When FeP2O7 (P-1, no. 2) is calculated with r²SCAN+U shifted to the HSE06 gap, the refractive index n (λ → ∞) is 1.84, the ε_∞ is 3.40, the index of refraction at 589 nm is 2.09, the long-wavelength birefringence is 0.352, the birefringence at a wavelength of 589 nm is 0.798 and the direct-transition absorption onset at α = 1 × 10⁴ cm⁻¹ is 1.99 eV.
When C9H13N3O5 (P2_1, no. 4) is calculated with r²SCAN+rVV10 shifted to the HSE06 gap, the refractive index n (λ → ∞) is 1.65, the ε_∞ is 2.72, the index of refraction at 589 nm is 1.67, the long-wavelength birefringence is 0.111, the birefringence at a wavelength of 589 nm is 0.117 and the Abbe number is 54.
We ran r²SCAN shifted to the HSE06 gap on Ca3GaN3 (R3m) and found that its refractive index n (λ → ∞) is 2.25, its ε_∞ is 5.07, its index of refraction at 589 nm is 2.39, its long-wavelength birefringence is 0.188, its birefringence at a wavelength of 589 nm is 0.250 and its direct-transition absorption onset at α = 1 × 10⁴ cm⁻¹ is 2.70 eV.
When CaLiCs2Cl5 (Cmc2_1, no. 36) is calculated with r²SCAN+rVV10 shifted to the HSE06 gap, the refractive index n (λ → ∞) is 1.62, the ε_∞ is 2.62, the index of refraction at 589 nm is 1.64, the long-wavelength birefringence is 0.013, the birefringence at a wavelength of 589 nm is 0.014 and the Abbe number is 50.
We ran r²SCAN shifted to the HSE06 gap on KIn3O2F6 (P-3m1) and found that its refractive index n (λ → ∞) is 1.50, its ε_∞ is 2.25, its index of refraction at 589 nm is 1.51, its long-wavelength birefringence is 0.060, its birefringence at a wavelength of 589 nm is 0.063 and its Abbe number is 51.
We ran r²SCAN+rVV10 shifted to the HSE06 gap on vacancy-ordered double perovskite rubidium hexabromopalladate and found that its refractive index n (λ → ∞) is 2.33, its ε_∞ is 5.44, its index of refraction at 589 nm is 3.14, its direct-transition absorption onset at α = 1 × 10⁴ cm⁻¹ is 1.92 eV, its theoretical absorption edge offset above E_g is 0.63 eV and its direct-transition absorption onset at α = 10 × 10⁴ cm⁻¹ is 2.14 eV.
We ran r²SCAN shifted to the HSE06 gap on In2Ti2O7 (C2/m) and found that its refractive index n (λ → ∞) is 1.98, its ε_∞ is 3.91, its index of refraction at 589 nm is 2.02, its long-wavelength birefringence is 0.058, its birefringence at a wavelength of 589 nm is 0.066 and its Abbe number is 29.
We ran r²SCAN+rVV10 shifted to the HSE06 gap on Pb3Te2S (Immm, no. 71) and found that its refractive index n (λ → ∞) is 4.40, its ε_∞ is 19.4, its index of refraction at 589 nm is 6.35, its long-wavelength birefringence is 0.036, its birefringence at a wavelength of 589 nm is 0.641 and its direct-transition absorption onset at α = 1 × 10⁴ cm⁻¹ is 1.20 eV.
We ran r²SCAN+rVV10 shifted to the HSE06 gap on C11H21N2O5P (P2_1, no. 4) and found that its refractive index n (λ → ∞) is 1.61, its ε_∞ is 2.59, its index of refraction at 589 nm is 1.63, its long-wavelength birefringence is 0.079, its birefringence at a wavelength of 589 nm is 0.088 and its Abbe number is 47.
When RbNp(PO4)2 (C2/m) is calculated with r²SCAN shifted to the HSE06 gap, the refractive index n (λ → ∞) is 1.72, the ε_∞ is 2.95, the index of refraction at 589 nm is 1.76, the long-wavelength birefringence is 0.046, the birefringence at a wavelength of 589 nm is 0.059 and the Abbe number is 19.
We ran r²SCAN+rVV10 shifted to the HSE06 gap on NpKRb2Cl8 (P2/m, no. 10) and found that its refractive index n (λ → ∞) is 1.67, its ε_∞ is 2.77, its index of refraction at 589 nm is 1.71, its long-wavelength birefringence is 0.118, its birefringence at a wavelength of 589 nm is 0.146 and its direct-transition absorption onset at α = 1 × 10⁴ cm⁻¹ is 2.99 eV.
We ran r²SCAN+U shifted to the HSE06 gap on Mn3O2F4 (C2/m, no. 12) and found that its refractive index n (λ → ∞) is 1.97, its ε_∞ is 3.90, its index of refraction at 589 nm is 2.25, its long-wavelength birefringence is 0.590, its birefringence at a wavelength of 589 nm is 0.962 and its direct-transition absorption onset at α = 1 × 10⁴ cm⁻¹ is 2.21 eV.